Simulation summary

orthorhombic BiCl4Tl (010) (space group Cmmm), slab thickness = 10.1 Å by PBEsol -> mean distance to the nearest neighbour 2.771 Å, distance between the film's outermost nuclei 9.015 Å, shortest distance between two atoms 2.675 Å
trigonal Au2Cu2In3Sn (space group P3m1), Ni_Au (next to 2 Cu, 3 In and 3 Sn), with 25% nickel by PBEsol -> density of states within about 0.4 eV of the Fermi level 0.402 states/eV per atom
TiCrN2 (space group P4/mmm), (110) surface, 6.2 Å film by HSE06 -> largest spin moment on one atom 3.147 μB
TiTaC2 (space group R-3m), (11-20) surface, 9.3 Å film by RPBE (remark: doubtful: it includes the strain energy of another functional's geometry) -> surface energy 3.30 J/m²
CsCl-type rubidium chloride (110), slab thickness = 16.5 Å by HSE06@PBE -> ionization potential 6.49 eV
trigonal AsGaInSb (11-20) (space group P3m1), slab thickness = 4.4 Å by PBE -> electron affinity 3.73 eV
monoclinic AgGaSeTe (010) (space group Cm), slab thickness = 7.9 Å by r2SCAN+rVV10 -> electron affinity 4.39 eV
ZrSiO4 (space group P2) by PBEsol -> density 3.014 g/cm³, mean distance to the nearest neighbour 1.714 Å, lattice constant a 5.606 Å, lattice constant b 5.793 Å, lattice constant c 9.456 Å, β of the conventional cell 99.35 ° [observed: ZrSiO4 (zircon, I41/amd): density 4.6 g/cm³ (pycnometry)]